DFT results

With DFT-PBEsol, we obtain for SrFeIrP₂ (strontium iron iridium phosphide) (No. 119) a volume of 17.2 Å³ per atom.
Calculations on GaIn₅As₂Sb₄ (No. 5) with DFT-PBEsol yield a lowest optical phonon at the zone centre (negative if imaginary) of 39.23 cm⁻¹.
Calculations on SnInSeS (R3m) with DFT-PBEsol (remark: without LO-TO splitting) yield a highest zone-center phonon of 157 cm⁻¹.
Calculations on YHfAl6 (P-6m2) with DFT-HSE06 yield a density of states within about 0.2 eV of the Fermi level of 0.219 states/eV per atom.